According to HSE06 hybrid DFT, Al3B2P3As2 [R3m] has a cell volume per atom of 17.7 Å³ per atom. At the HSE06 hybrid DFT level, Al2GaB2P5 [Cm] (+4.5% uniaxial strain along [010]) (remark: without LO-TO splitting) shows an ω_max(Γ) of 713 1/cm. According to DFT (PBEsol), Ta3Ag2 [Fmmm] has a cell volume per atom of 17.2 Å³ per atom. At the r2SCAN meta-GGA level, As4 Ga1 In4 P1 [#44] shows a cell volume per atom of 26.7 Å³ per atom. According to r2SCAN meta-GGA, Br2 Cs2 F1 H1 Rb2 [#10] has a mean nearest-neighbour (NN) distance of rubidium for a coordination number of 6 of 3.292 Å and a mean nearest-neighbour (NN) distance of cesium for a coordination number of 6 of 3.302 Å. According to r2SCAN meta-GGA, In1 Sc1 Y1 Zn1 [#216] (lattice parameters set to YScAgIn values) (remark: doubtful) has an electrical resistivity at 300 K of 36.4 uOhm cm. At the DFT (PBEsol) level, Ag1 Ga2 Na1 O4 [#166] (2:2 superlattice) (remark: doubtful: the gap is so narrow that the bands may be crossed or inverted) shows a calculated band-gap energy of 0.02 eV. According to DFT-LDA, Fe2 La1 Lu1 O6 [#155] has a net magnetic moment μ of 0.63 μB per atom. At the WC level, FeB [P-6m2] (+1.5% biaxial strain in the (11-20) plane) shows an electronic density of states near the Fermi level (within about 0.2 eV) of 0.458 states/eV per atom and a mean Fermi velocity ⟨v_F⟩ of 3.511 10⁵ m/s. According to DFT (PBEsol), MgLu3O [Pm-3m] has a cell volume per atom of 20.1 Å³ per atom. At the GFN1-xTB (tight binding) level, InAl3P4 [P3m1] (+4.5% shear strain between [0001] and [1-100]) shows an energy relative to the unstrained structure of 3.661 meV atom⁻¹ and a shearing stress (τ) of 1.148 GPa. At the r2SCAN meta-GGA level, Ge1 O4 Ti1 [#65] shows a length of lattice vector a of 6.384 Å, a b lattice parameter of 6.420 Å, a unit cell dimension c of 2.894 Å, a volumetric mass density of 5.166 g/cm3, an average nearest-neighbour interatomic distance of 1.906 Å and a mean nearest-neighbour (NN) distance of titanium for a coordination number of 6 of 1.950 Å. At the DFT (PBEsol) level, Br5 Cs2 I1 Ti1 [#107] shows a B_0 of 11 GPa. According to r2SCAN meta-GGA, Hf2 S10 Sn3 [#164] has a mean clamped-ion dielectric constant of 6.950, a long-wavelength index of refraction (isotropic average) of 2.636 and a birefringence n_∥ − n_⊥ relative to the optic axis of -0.596. At the r2SCAN+rVV10 level, Al1 Cl8 In1 Y2 [#2] shows a directionally averaged hole effective mass (harmonic mean) of 1.499 mₑ. According to HSE06 hybrid DFT, As1 Cu1 Rb5 Sb1 [#160] has a calculated minimum direct band gap of 1.352 eV. At the DFT (PBEsol) level, Cr1 Mo2 Pt6 Zn3 [#65] (remark: not the ground state; without LO-TO splitting) shows an ω_max(Γ) of 246 1/cm. At the PET-OMat-S (machine-learned potential) level, C1 Si1 Sn6 [#156] (under biaxial strain of -0.75% in the (0001) plane) shows a cell volume per atom of 29.0 Å³ per atom. According to HSE06 hybrid DFT, Co4NiPtGa6 [I4/mmm] has an electronic density of states near the Fermi level (within about 0.4 eV) of 0.206 states/eV per atom. At the DFT (PBEsol) level, Co4 Sc1 Zn1 [#216] shows an electronic density of states near the Fermi level (within about 0.2 eV) of 1.278 states/eV per atom, a spin polarization near the Fermi level of -64.03 %, a G_H of 57.68 GPa, a modulus of elasticity (Hill average) of 154.7 GPa, a second-order elastic constant C11 of 216.8 GPa and a second-order elastic constant C12 of 134.1 GPa. At the r2SCAN meta-GGA level, CsCdP [P4/nmm] shows a calculated minimum direct band gap of 0.753 eV. According to evGW0@r2SCAN, AgInGeTeS3 [P1] has a calculated band-gap energy of 2.47 eV. At the SevenNet-0 (machine-learned potential) level, RuNiIr [I4mm] shows a cell volume per atom of 13.1 Å³ per atom. According to HSE06 hybrid DFT, Al1 B1 Co1 [#129] has a calculated band-gap energy of 0.00 eV. According to MS2, full-Heusler MnNi2Sb has an electronic density of states near the Fermi level (within about 0.2 eV) of 0.522 states/eV per atom, a mean Fermi velocity ⟨v_F⟩ of 4.885 10⁵ m/s, a spin polarization near the Fermi level of -10.73 % and a maximum atom-resolved spin moment of 3.627 μ_B. According to vdW-DF-cx, Au2 Mg1 Mn1 N2 Ni4 [#139] (under biaxial strain of -3% in the (100) plane) (remark: not the ground state) has an electronic density of states near the Fermi level (within about 0.2 eV) of 0.480 states/eV per atom, a spin polarization near the Fermi level of 2.93 % and a maximum atom-resolved spin moment of 3.025 μ_B. At the HSE06 hybrid DFT level, BaSrO4 [Cmmm] (+1% biaxial strain in the (100) plane) shows a calculated band-gap energy of 4.24 eV. At the DFT (PBEsol) level, Ga2AlP2As [Imm2] (+2% biaxial strain in the (010) plane) shows a cell volume per atom of 21.6 Å³ per atom. According to HSE06 hybrid DFT, Ba2YAg5S6 [C2/m] (+1% biaxial strain in the (010) plane, other dimensions held) has a calculated minimum direct band gap of 2.342 eV. At the HSE06 hybrid DFT level, Au1 In1 [#141] (remark: doubtful) shows a mean Fermi velocity ⟨v_F⟩ of 12.15 10⁵ m/s. According to r2SCAN+rVV10, Cd3 Hg1 S2 Se2 [#160] has a formation energy of -0.57 eV atom⁻¹. At the optB86b-vdW level, Cu1 Ru1 [#129] shows an electronic density of states near the Fermi level (within about 0.2 eV) of 0.864 states/eV per atom and a mean Fermi velocity ⟨v_F⟩ of 4.272 10⁵ m/s.